DFT results

Formula	System	Method	Remark	(+3/+2) charge transition level above the VBM of orthorhombic Hf₀.₅Zr₀.₅O₂ [eV]	(+2/+1) charge transition level above the VBM of orthorhombic Hf₀.₅Zr₀.₅O₂ [eV]	(+1/0) charge transition level above the VBM of orthorhombic Hf₀.₅Zr₀.₅O₂ [eV]
O vacancy with added N near the interface of orthorhombic Hf0.5Zr0.5O2(100) on amorphous SiO2	0.7 Å into the orthorhombic Hf0.5Zr0.5O2 from interface 1	TASK	one site in one model; a metastable level in HSE06; includes a wider rearrangement of the stack; the same calculation in HSE06 missed its lab check	1.77	1.71	1.80